Computed values

1. Y$_3$Al$_3$V$_2$O$_{12}$ (Ia$\bar{3}$d, No. 230): a test of r2SCAN+U's magnetic order (no splitting calculated) (remark: not an altermagnet) average altermagnetic splitting ⟨ΔE⟩ from HSE06 0.000 eV
2. Ta$_5$C$_3$ (P2/m, No. 10): r2SCAN meta-GGA crystal density 14.84 g/cm³, E$_{hull}$ (compound itself excluded from the hull) 9 meV per atom, cohesive energy per atom 8.52 eV/atom, electronic DOS g(E$_F$) 0.23 per eV per atom